## α-rhombohedral boron
DSH results
calculated largest eigenvalue gap in the neighborhood of the Fermi level: 2.161 eV
calculated HOMO-LUMO energy gap ΔE_HL: 2.161 eV
expt.: B (β, R-3m): band gap 1.53 eV (direct)

## InRuO4 (P2/c), (0 1 0)-oriented surface, 11.4 Å thin film
hybrid DFT (HSE06) results
remark: not the ground state; doubtful: two programs disagree under PBEsol
magnetic moment per atom: 0.50 μB per atom

## NiMgSi (P4/nmm), neutral Mg_i, supercell of 48 atoms
DFT-PBEsol results
remark: doubtful: a label or description may not fit the structure that was computed
near-Fermi-level density of states (DOS, window half-width ≈ 0.4 eV): 0.483 states/eV per atom

## ordered Cd0.75Zn0.25S0.25Te0.75 (R3m)
DFT (r2SCAN) results
conduction-band effective mass: 0.11 m0